Calculated properties

- an O vacancy near the interface of SiO2 on Si0.75Ge0.25(110) strained to Si, 0.6 Å into the amorphous SiO2 from interface 2, at a site bonded to 2 Si: HSE (remark: one site in one model; one charge is only metastable; not converged with the cell's size; this method missed its lab check) transition level above valence band of Si0.75Ge0.25 (+2/+1) -0.22 eV, transition level below conduction band of Si0.75Ge0.25 (+2/+1) 1.11 eV, transition level above valence band of amorphous SiO2 (+2/+1) 3.65 eV, transition level below conduction band of amorphous SiO2 (+2/+1) 3.82 eV, transition level above valence band of Si0.75Ge0.25 (+2/0) -1.51 eV, transition level below conduction band of Si0.75Ge0.25 (+2/0) 2.40 eV
- gaseous SiHFClI⁻, doublet, anion of: chlorofluoroiodosilane: ωB97X-D3(BJ) zero-point energy 0.346 eV, lowest harmonic wavenumber 100 cm-1, highest harmonic wavenumber 2147 cm-1
- B82-AlZr$_2$, r2SCAN structure: r2SCAN with spin–orbit coupling ballistic conductance per area (across the (0001) plane) 0.697 ×10¹⁵ S/m², ballistic conductance per area (across the (10-10) plane) 0.514 ×10¹⁵ S/m², ballistic conductance per area (across the (11-20) plane) 0.517 ×10¹⁵ S/m², ballistic conductance per area (across the (10-11) plane) 0.597 ×10¹⁵ S/m²
- W(110) (clean surface), reaction Hf(OiPr)4 → Hf(OiPr)3* + OiPr* (Hf(OiPr)4 = tetraisopropoxohafnium) at a full inhibitor layer of acetic acid (bound by AcOH → C2H3O2* + ½ H2; 7.4 per nm²), less one molecule per cell,, 1.48 nm² cell: rev-vdW-DF2//r2SCAN+rVV10 (remark: not checked against measurements; a higher saddle may lie on the way; the inhibitors move aside, over an unknown barrier) transition-state energy (relative to the separated reactants) 3.34 eV, activation barrier (from the adsorbed state) 3.98 eV, shift of the transition-state energy by the inhibitor (inhibited less uninhibited surface, each at its best site) 6.24 eV
- the gas-phase dissociative electron attachment e⁻ + HNiPr2 → NHiPr + iPr⁻, parent molecule: diisopropylamine: B2GP-PLYP-D3(BJ)//ωB97X-D3(BJ) (remark: not checked against measurements) thermochemical threshold energy at 0 K 3.67 eV
- gaseous SiMe2(OtBu), name: (tert-butoxo)dimethylsilicon: ωB97M-V//ωB97X-D3(BJ) (remark: not checked against measurements) vertical ionization energy 6.86 eV, adiabatic ionization energy 5.59 eV, vertical electron affinity 0.37 eV, adiabatic electron affinity 1.05 eV, anion vertical detachment energy 1.60 eV
- the gas-phase reaction MoCl4(OiPr) → MoCl3(OiPr) + Cl: ωB97M(2)//PBE0-D3(BJ) bond dissociation enthalpy at 298 K 244.7 kJ/mol
- tetragonal As$_2$BaNi$_2$, r2SCAN structure: HSE06 + Boltzmann transport with a constant mean free path (remark: not checked against measurements) transverse orbital magnetoresistance Δρ/ρ (averaged over three axes, with field times mean free path at 100 T nm) 1.1 %, transverse orbital magnetoresistance Δρ/ρ (averaged over three axes, with field times mean free path at 1000 T nm) 32 %, longitudinal orbital magnetoresistance Δρ/ρ (averaged over three axes, with field times mean free path at 100 T nm) 0.32 %, longitudinal orbital magnetoresistance Δρ/ρ (averaged over three axes, with field times mean free path at 1000 T nm) 11 %
- the reaction CHNH2* → CNH2* + H* on Ru/Si-terminated CsCl-type RuSi(110): harmonic transition-state theory on RPBE//rev-vdW-DF2 log10 of the forward rate constant in s⁻¹ (200 °C) 4.3, log10 of the forward rate constant in s⁻¹ (300 °C) 5.6, log10 of the forward rate constant in s⁻¹ (400 °C) 6.5, log10 of the backward rate constant in s⁻¹ (300 °C, per site at unit coverages) 9.1
- 5-atom Ir cluster supported on α-cristobalite SiO$_2$(101) with a single-silanol density of 4.9 nm⁻², lowest flat-lying form: r2SCAN+rVV10 (remark: may include a change of the surface itself; the program warned about an electronic state; the flat form isn't level) shortest Ir-Ir distance within the cluster 2.24 Å, shortest distance to a surface O atom 2.16 Å, net Bader charge on the cluster 0.03 e, net Hirshfeld spin moment on the cluster 1.0 μB, adhesion energy against the free cluster frozen in this shape (positive if bound) 2.54 eV
- the aqueous conversion of [Cu(C2H4N4)(H2O)5]²⁺ (octahedral, doublet, ligand bound by 1 ring N, protonated at ring N) to [Cu(C2H4N4)(H2O)4]²⁺ (square pyramidal, doublet, ligand bound by 1 ring N, protonated at ring N), balanced by liquid water; ligand, in any protonation state: 3-amino-1,2,4-triazole: PBE0-D3(BJ)/SMD//B3LYP-D4 with no outer waters (remark: not checked against measurements) standard Gibbs energy change at 25 °C 4.2 kJ/mol
- amorphous-phase Nb$_2$O$_5$, one H2 molecule, at one cell's bottleneck, in a ring of 6 Nb and 6 O atoms, centred 1.95 Å from the nearest atom of the undisturbed glass, closest contact H to O 1.93 Å, at the transition state: r2SCAN+rVV10 (remark: a learned potential made the glass) Bader charge of the molecule 0.00 e, bond length in the molecule 0.748 Å, largest displacement of an atom of the glass 0.44 Å, strain energy of the glass 0.36 eV